DFT results

When tantala (Cmmm, #65) (ε_[100] = +1.6%, uniaxial) is calculated with GGA-PBE, the hole effective mass (harmonic mean over directions) is 2.138 m_e.
We ran GGA-PBE on CdTi₄P₄S (I4/mmm, #139) and found that its electronic DOS in a window of about ±0.2 eV centered on the Fermi energy is 0.754 states/eV per atom.
We ran GGA-PBEsol on a sheet of Ti₂MoS₄Se₂ (fixed W₂MoS₄Se₂ cell) and found that its electronic DOS in a window of about ±0.2 eV centered on the Fermi energy is 0.593 states/eV per atom.
We ran PET-OMAD-S (machine-learned potential) on B2 LaZn (remark: without LO-TO splitting) and found that its top zone-centre optical mode is 121 cm⁻¹.